Computed values

With HSE06, we obtain for Cr on Si's site in β-Si3N4 (space group P63/m) (charge -2, spin 2, about Cs symmetry, nucleus: N with 2 Si at 1.65 to 1.66 Å and 1 Cr at 1.94 Å, 1.94 Å from the atom with the most spin) a principal ¹⁴N hyperfine value (smallest in size) of -3.19 MHz, a principal ¹⁴N hyperfine value (middle in size) of -3.52 MHz, a principal ¹⁴N hyperfine value (largest in size) of -3.75 MHz and a core-polarization part of the isotropic ¹⁴N hyperfine coupling of 0.13 MHz.
With HSE06, we obtain for a N_Al center in wurtzite AlN (charge -3, spin 1/2, about C1 symmetry, nucleus: N with 1 N at 1.34 Å and 2 Al at 1.81 Å, 1.34 Å from the atom with the most spin) a principal ¹⁴N hyperfine value (smallest in size) of -8.06 MHz, a principal ¹⁴N hyperfine value (middle in size) of -8.39 MHz, a principal ¹⁴N hyperfine value (largest in size) of 54.8 MHz and a core-polarization part of the isotropic ¹⁴N hyperfine coupling of -20.4 MHz.
With HSE06, we obtain for a N_O center in zircon-type HfSiO₄ (charge 0, spin 1/2, about Cs symmetry, nucleus: N with 1 Si at 1.71 Å and 2 Hf at 2.16 to 2.27 Å, part of the defect and with the most spin) a principal ¹⁴N hyperfine value (smallest in size) of -16.4 MHz, a principal ¹⁴N hyperfine value (middle in size) of -17.7 MHz, a principal ¹⁴N hyperfine value (largest in size) of 98.6 MHz and a core-polarization part of the isotropic ¹⁴N hyperfine coupling of -38.2 MHz.
With HSE06, we obtain for a V_Si-O_N pair in sinoite (Si₂N₂O) (charge -2, spin 1/2, about C1 symmetry, nucleus: N with 2 Si at 1.64 Å, 2.73 Å from the atom with the most spin) a principal ¹⁴N hyperfine value (smallest in size) of 27.9 MHz, a principal ¹⁴N hyperfine value (middle in size) of 28.3 MHz, a principal ¹⁴N hyperfine value (largest in size) of 55.3 MHz and a core-polarization part of the isotropic ¹⁴N hyperfine coupling of -8.50 MHz.
Calculations on a Fe_Ga center in wurtzite GaN (charge 0, spin 5/2, about C3v symmetry, nucleus: N with 3 Ga at 1.95 Å and 1 Fe at 1.97 Å, 1.97 Å from the atom with the most spin) with HSE06 yield a principal ¹⁴N hyperfine value (smallest in size) of 4.09 MHz, a principal ¹⁴N hyperfine value (middle in size) of 4.09 MHz, a principal ¹⁴N hyperfine value (largest in size) of 6.95 MHz and a core-polarization part of the isotropic ¹⁴N hyperfine coupling of -1.49 MHz.
Calculations on a Nᵢ-Cᵢ pair in diamond cubic Si (space group Fd-3m) (charge 0, spin 1/2, about Cs symmetry, nucleus: N with 3 Si at 1.72 to 1.77 Å, part of the defect, 2.56 Å from the atom with the most spin) with HSE06 yield a principal ¹⁴N hyperfine value (smallest in size) of -0.64 MHz, a principal ¹⁴N hyperfine value (middle in size) of -1.07 MHz, a principal ¹⁴N hyperfine value (largest in size) of -1.44 MHz and a core-polarization part of the isotropic ¹⁴N hyperfine coupling of 0.22 MHz.
With HSE06, we obtain for a V_O-N_O pair in α-Al₂O₃ (charge +2, spin 1/2, about C1 symmetry, nucleus: N with 4 Al at 1.86 to 2.21 Å, part of the defect and with the most spin) a principal ¹⁴N hyperfine value (smallest in size) of -15.9 MHz, a principal ¹⁴N hyperfine value (middle in size) of -17.0 MHz, a principal ¹⁴N hyperfine value (largest in size) of 99.3 MHz and a core-polarization part of the isotropic ¹⁴N hyperfine coupling of -38.4 MHz.
Calculations on a V_C-N_C pair in 4H-SiC (4H polytype, charge 0, spin 1/2, on the hexagonal site of C and the quasi-cubic site of C, about Cs symmetry, nucleus: N with 3 Si at 1.79 to 1.80 Å, part of the defect, 3.62 Å from the atom with the most spin) with HSE06 yield a principal ¹⁴N hyperfine value (smallest in size) of -2.21 MHz, a principal ¹⁴N hyperfine value (middle in size) of -2.22 MHz, a principal ¹⁴N hyperfine value (largest in size) of -2.83 MHz and a core-polarization part of the isotropic ¹⁴N hyperfine coupling of 0.25 MHz.